{"formula": "gas-phase insertion TS for SiHCl3 + GeH2 → GeH2ClSiHCl2", "case": "S = 0 pathway", "xc": "ωB97X-D3(BJ)", "d(Si–Cl) of the breaking bond [Å]": 2.14, "Mayer bond index of the breaking Si···Cl bond": 0.92, "length of the developing silicon–germanium bond [Å]": 2.73, "MBO of the forming Si–Ge bond": 0.44, "length of the developing germanium–chlorine bond [Å]": 2.53, "MBO of the forming Ge–Cl bond": 0.39}
{"formula": "abstraction reaction SiCl(CH3)3 + CH3 → Si(CH3)3 + CH3Cl in the gas phase", "xc": "ωB97X-D3(BJ)", "length of the reacting Si–Cl bond in the first reactant [Å]": 2.08, "MBO(Si–Cl) for the reacting bond in the first reactant": 1.09, "first reactant's Hirshfeld charge on silicon [e]": 0.39}
{"formula": "gas-phase conversion of SiCl(CH3)3 to SiBr(CH3)3 via protonolysis by HBr with release of HCl", "xc": "ωB97X-D3(BJ)", "length of the reacting Si–Cl bond in the first reactant [Å]": 2.08, "MBO(Si–Cl) for the reacting bond in the first reactant": 1.09, "first reactant's Hirshfeld charge on silicon [e]": 0.39, "reacting H-Br bond distance in reactant 2 [Å]": 1.42, "Mayer bond index for the H-Br bond that reacts in the second reactant": 0.99}